Task: estimate the LAK on r2SCAN geometries result for an O atom (bonded to 2 In and 2 Zn; 3.73 Å from the defect) at interstitial H (charge +1; as a hydroxyl; nearest metals Zn at 2.3 Å, In at 2.6 Å, In at 2.6 Å, Zn at 2.6 Å and In at 3.0 Å) in non-crystalline In–Ga–Zn oxide with [In]:[Ga]:[Zn] = 4:2:3 (remark: such values missed their lab check; a learned potential made the glass; the structure isn't a minimum in HSE06; includes a lasting rearrangement of the glass).
Answer: quadrupole coupling C_Q of ¹⁷O 2.63 MHz

Q: What does HSE06 on r2SCAN geometries give for an O atom (neighbours Zn at 1.96 Å (which has 4 O), Zn at 1.97 Å (4 O), Zn at 1.99 Å (3 O), Zn at 2.02 Å (5 O); 2.98 Å from the defect) at interstitial H (charge -1; as H on metal; nearest metals Zn at 1.7 Å, Zn at 1.8 Å, Zn at 2.6 Å, Zn at 3.3 Å and Zn at 3.3 Å) in amorphous Ga-Zn oxide (Ga:Zn = 1:5) (remark: such values missed their lab check; a learned potential made the glass; usually not the lowest form at this charge)?
A: The quadrupole coupling C_Q of ¹⁷O is 2.86 MHz and the field-gradient asymmetry η is 0.54.

Q: What does HSE06 on r2SCAN geometries give for an O atom (bonded to 3 In and 1 Ga; 2.82 Å from the defect) at an O vacancy (charge 0; the missing O was bonded to 3 In and 1 Ga; nearest metals In at 1.9 Å, In at 2.2 Å, In at 2.5 Å, Ga at 3.1 Å and Ga at 3.5 Å) in amorphous indium gallium oxide with an atomic In:Ga ratio of 3:1 (remark: such values missed their lab check; a learned potential made the glass; it may ionize in a larger cell; includes a lasting rearrangement of the glass)?
A: The quadrupole coupling C_Q of ¹⁷O is -2.83 MHz.

Q: What does DFT-r2SCAN give for an O atom (bonded to 1 In and 3 Zn; 3.00 Å from the defect) at interstitial H (charge -1; as H on metal; nearest metals Zn at 1.7 Å, Zn at 1.7 Å, Ga at 2.2 Å, In at 2.8 Å and In at 3.0 Å) in amorphous InGaZnO4 (remark: such values missed their lab check; a learned potential made the glass; usually not the lowest form at this charge)?
A: The quadrupole coupling C_Q of ¹⁷O is -1.05 MHz and the field-gradient asymmetry η is 0.50.